Calculated properties

We ran r2SCAN on diffusion of interstitial Mo in monoclinic hafnia (space group P2_1/c) (path: the lowest for long-range travel along one line, charge +2) (remark: not checked against measurements) and found that its diffusion barrier is 2.89 eV. We ran PBEsol on interstitial Zr (Zr_{i}) in Zr4Al3 (space group P6/mmm) (remark: the same calculation in r2SCAN missed its lab check on diffusion in compounds; its lowest form is Zr on Al's site plus Al interstitial; a lower path may exist) and found that its basal-plane migration energy is 0.27 eV, its activation energy for diffusion in the basal plane (formation + migration), stoichiometric crystal at 300 °C is 4.93 eV, its Em (⊥ c) from the lowest metastable minimum on the path is 0.17 eV, its migration barrier along c is 0.78 eV, its defect formation energy plus migration barrier along the c axis, stoichiometric crystal at 300 °C is 5.44 eV and its migration barrier along the c axis relative to the lowest metastable state on the path is 0.68 eV. When diffusion of interstitial Co in Mo2N (dimolybdenum nitride) (space group I4_1/amd) is calculated with RPBE on r2SCAN geometries (remark: not checked against measurements; the host's order may not be its lowest; the perfect host can distort, which makes this less sure; the ideal crystal is unstable in this method; a lower, rearranged form of the interstitial may be missing), the activation energy for migration in three dimensions is 1.65 eV and the solution energy at the highest saddle point, relative to bulk Co is 4.14 eV. When Ta–vacancy pair on the Si sublattice in Ta2Si (ditantalum silicide) (space group I4/mcm) is calculated with PBEsol (remark: the same calculation in r2SCAN missed its lab check on diffusion in compounds; a lower path may exist), the basal-plane migration energy is 6.28 eV and the activation energy for diffusion in the basal plane (formation + migration), stoichiometric crystal at 300 °C is 11.19 eV. We ran RPBE on V_ZrV_Al in Zr3Al (space group Pm-3m) (remark: the same calculation in r2SCAN missed its lab check on diffusion in compounds; a lower path may exist) and found that its diffusion barrier is 1.66 eV and its activation energy for diffusion (formation + migration), stoichiometric crystal at 300 °C is 5.60 eV. We ran PBEsol on diffusion of interstitial Ge in c-silicon (path: the lowest for long-range travel, charge 0) and found that its diffusion barrier is 0.48 eV. We ran r2SCAN on the Al adatom on fcc Al(311) (ideal unreconstructed surface, larger cell, N_sites = 132) (remark: this method missed its lab check; no saddle was resolved above the path's highest minimum; the saddle point is unconfirmed) and found that its diffusion barrier Em along [0-11] is 0.31 eV. When Ag diffusion via vacancies in TiB2 (titanium diboride) (space group P6/mmm) (substitutional on the Ti site, paired with V_Ti) is calculated with RPBE on r2SCAN geometries (remark: not checked against measurements; activation energies built on it missed their lab check), the migration energy in the (001) plane is 4.98 eV, the upper bound on the barrier to 3D long-range migration, Em is 8.38 eV and the maximum saddle-point energy of the dopant-moving jumps, with the lowest dopant–vacancy pair as zero is 1.10 eV. We ran RPBE on r2SCAN geometries on W diffusion via vacancies in Ti3SiC2 (titanium silicocarbide) (space group P6_3/mmc) (substitutional on the Si site, paired with V_Si) (remark: not checked against measurements; activation energies built on it missed their lab check) and found that its migration energy in the (001) plane is 1.06 eV and its maximum saddle-point energy of the dopant-moving jumps, with the lowest dopant–vacancy pair as zero is 1.06 eV. We ran r2SCAN on diffusion of interstitial Al in bixbyite yttria (path: the lowest for long-range travel, charge +3) (remark: not checked against measurements) and found that its diffusion barrier is 1.91 eV, its migration volume (positive if pressure raises the barrier) is -4.8 Å³, its dE_m/dε for in-plane biaxial strain, (001) plane (ε > 0 in tension, min. over orientations) is -14 meV/%, its highest slope of migration energy vs. tensile biaxial strain in the (001) plane among hop orientations is 83 meV/%, its smallest signed change in migration barrier per unit tensile strain over all orientations, uniaxial stress along [110] is -46 meV/% and its largest (most positive) strain coefficient of the migration energy among orientations, under uniaxial tension along [110] is 89 meV/%. We ran optB86b-vdW on r2SCAN geometries on Ni migration by the vacancy mechanism in MoSi2 (space group I4/mmm) (on Si's site, paired with a vacancy of Si) (remark: not checked against measurements; activation energies built on it missed their lab check) and found that its migration energy in the (001) plane is 0.24 eV, its upper bound on the barrier to 3D long-range migration, Em is 1.97 eV and its maximum saddle-point energy of the dopant-moving jumps, with the lowest dopant–vacancy pair as zero is 0.16 eV. We ran HSE06 on diffusion of interstitial W in m-zirconium dioxide (path: the lowest for long-range travel along one line, charge +2) (remark: not checked against measurements) and found that its diffusion barrier is 3.20 eV. When diffusion of interstitial Ni in Ta2N (ditantalum nitride) (space group P-31m) is calculated with r2SCAN (remark: not checked against measurements), the migration energy in the (001) plane is 2.10 eV, the activation energy for migration in three dimensions is 3.02 eV and the solution energy at the highest saddle point, relative to bulk Ni is 5.37 eV. We ran r2SCAN on V_AlV_Ta in Al3Ta (tantalum trialuminide) (space group I4/mmm) (Strukturbericht D0_22) (remark: this method missed its lab check on diffusion in compounds; a lower path may exist) and found that its basal-plane migration energy is 2.59 eV, its activation energy for diffusion in the basal plane (formation + migration), stoichiometric crystal at 300 °C is 5.50 eV, its migration barrier along c is 3.72 eV, its defect formation energy plus migration barrier along the c axis, stoichiometric crystal at 300 °C is 6.63 eV and its migration barrier along the c axis relative to the lowest metastable state on the path is 3.38 eV. We ran RPBE on r2SCAN geometries on Ag migration by the interstitial mechanism in WC (space group P-6m2) (remark: not checked against measurements) and found that its migration energy in the (001) plane is 1.67 eV, its upper bound on the barrier to 3D long-range migration, Em is 3.76 eV, its solution energy at the highest saddle point, relative to bulk Ag is 15.04 eV, its ΔE (true interstitial − most stable form, on a host atom's site) is 0.17 eV and its diffusion barrier between interstitial sites, excluding paths that rest on a host atom's site is 3.93 eV. When Al migration by the vacancy mechanism in Ti2AlN (space group P63/mmc) (self-diffusion) is calculated with r2SCAN (remark: not checked against measurements; activation energies built on it missed their lab check), the migration energy in the (001) plane is 0.77 eV. We ran PBEsol on the silicon adatom on the mixed nickel–silicon termination of MnP-type NiSi(010) (ideal truncation of the bulk crystal) (remark: the same calculation in r2SCAN missed its lab check on pure metals' adatoms; its lowest form is Si on Ni's site plus Ni adatom; this ideal face wouldn't be stable in equilibrium) and found that its diffusion barrier Em along [100] is 0.73 eV, its ETS − E(lowest metastable state) on the migration path along [100] is 0.46 eV, its Em⊥, migration barrier perpendicular to the [100] direction is 0.99 eV and its saddle-point energy for hopping across [100], referenced to the unreconstructed defect is 0.73 eV. We ran RPBE on V_{Si}-mediated Ge_{Si} diffusion in fluorite-type nickel disilicide (path: the lowest for long-range travel) (remark: not checked against measurements) and found that its diffusion barrier is 1.25 eV, its migration volume (positive if pressure raises the barrier) is 2.5 Å³, its dE_m/dε for in-plane biaxial strain, (001) plane (ε > 0 in tension, min. over orientations) is -39 meV/%, its highest slope of migration energy vs. tensile biaxial strain in the (001) plane among hop orientations is 13 meV/%, its smallest signed change in migration barrier per unit tensile strain over all orientations, uniaxial stress along [100] is -19 meV/% and its largest (most positive) strain coefficient of the migration energy among orientations, under uniaxial tension along [100] is 12 meV/%. When diffusion of interstitial Mg in hexagonal gallium(III) nitride (path: the lowest for long-range travel, charge +2) is calculated with HSE06 (remark: not checked against measurements), the diffusion barrier is 2.10 eV. When atomic Ni adsorbed on the Al-terminated (111) facet of NiAl (structure type CsCl) (bulk-truncated surface, most stable termination) is calculated with RPBE (remark: the same calculation in r2SCAN missed its lab check on pure metals' adatoms; this ideal face wouldn't be stable in equilibrium), the Em is 1.31 eV. We ran PBEsol on the Si adatom on Si/Ti-terminated FeB-type TiSi(001) (ideal cut, lowest-energy termination) (remark: the same calculation in r2SCAN missed its lab check on pure metals' adatoms; this ideal face wouldn't be stable in equilibrium) and found that its diffusion barrier Em along [010] is 0.97 eV and its Em⊥, migration barrier perpendicular to the [010] direction is 1.77 eV. We ran PBEsol on a vacancy on the Ru sublattice at the Al-terminated (100) surface of CsCl-type RuAl (bulk-truncated surface, most stable termination) (remark: the same calculation in r2SCAN missed its lab check on pure metals' adatoms; uses lower magnetic states in which it wasn't relaxed) and found that its Em is 2.56 eV and its activation energy for diffusion (formation + migration), stoichiometric crystal at 300 °C is 4.06 eV. We ran r2SCAN on V_{N}-mediated P_{N} diffusion in wurtzite aluminum nitride (space group P6_3mc) (path: the lowest for long-range travel within one plane, charge +1) (remark: not checked against measurements) and found that its diffusion barrier is 4.94 eV. When a vacancy on the Ru sublattice at the Al-terminated (101) surface of Os2Al3-type Ru2Al3 (bulk-truncated surface, most stable termination) is calculated with RPBE (remark: the same calculation in r2SCAN missed its lab check on pure metals' adatoms; its lowest form is Al vacancy plus Al on Ru's site; a lower path may exist; this ideal face wouldn't be stable in equilibrium; uses lower magnetic states in which it wasn't relaxed), the Em⊥, migration barrier perpendicular to the [010] direction is 3.17 eV, the activation energy for diffusion perpendicular to [010] (formation + migration), stoichiometric crystal at 300 °C is 4.16 eV and the hopping barrier across [010] measured from the deepest metastable state on the hop path is 3.13 eV. We ran RPBE on Si_ad on Si-terminated C49-ZrSi2(021) (ideal truncation of the bulk crystal) (remark: the same calculation in r2SCAN missed its lab check on pure metals' adatoms; another, rearranged cut of this plane is lower; this ideal face wouldn't be stable in equilibrium) and found that its diffusion barrier Em along [100] is 0.21 eV and its ETS − E(lowest metastable state) on the migration path along [100] is 0.11 eV. When V_{Si}-mediated Ge_{Si} diffusion in 4H-silicon carbide (path: the lowest for long-range travel, charge 0) is calculated with r2SCAN (remark: the pair may not be bound; not checked against measurements), the diffusion barrier is 4.68 eV. We ran RPBE+D4 on diffusion of the Si vacancy along the coincidence interface of B20 CoSi(001) with two sheets of graphene (graphene strained by 0.8% and -3% to fit a 4:15 surface-cell match at 15° rotation) (remark: the same calculation in r2SCAN missed its lab check; an idealized interface; the defect probably lies lower away from the interface; not relaxed in its magnetic state; its dispersion energy is unsure; the interface was relaxed in a higher electronic state) and found that its diffusion barrier along [100] is 1.14 eV, its diffusion barrier along [010] is 1.69 eV, its lowest activation energy for migration along the boundary minus that in the bulk is -0.02 eV and its migration barrier in the easiest direction minus the bulk's, plus the segregation energy is -0.80 eV. We ran optB86b-vdW on r2SCAN geometries on Al migration by the vacancy mechanism in Re (space group P63/mmc) (on Re's site, paired with a vacancy of Re) (remark: not checked against measurements) and found that its activation energy for migration in three dimensions is 1.70 eV, its maximum saddle-point energy of the dopant-moving jumps, with the lowest dopant–vacancy pair as zero is 1.07 eV and its solute–vacancy binding energy (positive = attractive) is 0.20 eV. When Si–vacancy pair on the Co sublattice in CoSi2 (cobalt disilicide) (space group Fm-3m) is calculated with PBEsol (remark: the same calculation in r2SCAN missed its lab check on diffusion in compounds), the diffusion barrier is 2.04 eV and the activation energy for diffusion (formation + migration), stoichiometric crystal at 300 °C is 3.42 eV. We ran PBEsol on r2SCAN geometries on Fe diffusion via vacancies in TiN (titanium mononitride) (space group Fm-3m) (substitutional on the N site, paired with V_N) (remark: not checked against measurements; activation energies built on it missed their lab check) and found that its activation energy for migration in three dimensions is 2.35 eV and its maximum saddle-point energy of the dopant-moving jumps, with the lowest dopant–vacancy pair as zero is 0.60 eV. When Rh migration by the vacancy mechanism in CuAl2 (space group I4/mcm) (on Al's site, paired with a vacancy of Al) is calculated with RPBE on r2SCAN geometries (remark: not checked against measurements; activation energies built on it missed their lab check), the activation energy for migration in three dimensions is 0.78 eV and the maximum saddle-point energy of the dopant-moving jumps, with the lowest dopant–vacancy pair as zero is 0.78 eV. When As migration by the interstitial mechanism in MgO (space group Fm-3m) (path: the lowest for long-range travel, charge +3) is calculated with PBEsol (remark: not checked against measurements), the diffusion barrier is 1.67 eV, the migration volume (positive if pressure raises the barrier) is 4.2 Å³, the dE_m/dε for in-plane biaxial strain, (001) plane (ε > 0 in tension, min. over orientations) is -258 meV/%, the highest slope of migration energy vs. tensile biaxial strain in the (001) plane among hop orientations is 44 meV/%, the smallest signed change in migration barrier per unit tensile strain over all orientations, uniaxial stress along [110] is -151 meV/% and the largest (most positive) strain coefficient of the migration energy among orientations, under uniaxial tension along [110] is 21 meV/%.